First-principles data

HSE06 on r2SCAN+rVV10 geometries run on zinc blende ZnO with Y on 4.17% of the cation sites and compensating vacancies on 2.08% of the cation sites, stress-free, one quasi-random Zn45Y2O48 cell (remark: this method missed its lab check) finished: computed band gap (counting any defect levels) = 2.59 eV
HSE06 ΔSCF on r2SCAN geometries run on α-quartz SiO2 in P3221, Ge on Si's site next to interstitial Li, charge +1, atom: Ge with 4 O at 1.72 to 1.77 Å, part of the defect (remark: such values missed their lab check) finished: ΔE_B(Ge 2p) relative to Ge_Si (q = 0) = 0.99 eV
LAK on r2SCAN geometries run on amorphous indium-gallium oxide (1:1 In:Ga), O atom (bonded to 1 In and 2 Ga at 1.82 to 2.09 Å), quenched sample no. 6, free of defects (remark: such values missed their lab check; a learned potential made the glass) finished: nuclear quadrupole coupling constant C_Q of ¹⁷O = 4.68 MHz
r2SCAN+rVV10 run on polar Pca2_1 Hf₀.₅Zr₀.₅O₂(001) slab between the (110) faces of two tantalum electrodes shorted together, 8 cation planes thick, ordered alloy, bcc Ta strained to fit the film, abrupt single-domain model, polarization counted from cubic fluorite, polarized from bottom to top, with one O moved from the film's outermost layer into the electrode at the bottom interface, one per 79 Å², neutral cell, planes counted from the interface that the polarization points away from (remark: not checked against measurements) finished: local band energy relative to E_F in cation plane 1, with the defect minus without = 0.14 eV, local band energy relative to E_F in cation plane 2, with the defect minus without = -0.16 eV, local band energy relative to E_F in cation plane 3, with the defect minus without = -0.14 eV, local band energy relative to E_F in cation plane 4, with the defect minus without = -0.09 eV, local band energy relative to E_F in cation plane 5, with the defect minus without = -0.07 eV, local band energy relative to E_F in cation plane 6, with the defect minus without = -0.05 eV